First-principles data

## amorphous InGaZnO4 cooled from the melt at 270 K/ps, O atom (bonded to 1 In, 2 Ga and 1 Zn; to 1 In, 1 Ga and 1 Zn without the defect; 2.36 Å from the defect) at an O vacancy holding two H (charge +2; as one H on metal and a hydroxyl; the missing O was bonded to 2 In, 1 Ga and 1 Zn; nearest metals Ga at 1.7 Å, Zn at 2.2 Å, In at 2.3 Å, In at 2.3 Å and In at 3.7 Å)
HSE06 on r²SCAN geometries results
remark: such values missed their lab check; a learned potential made the glass; the sign means little, as η is near 1
C_Q(¹⁷O): -1.46 MHz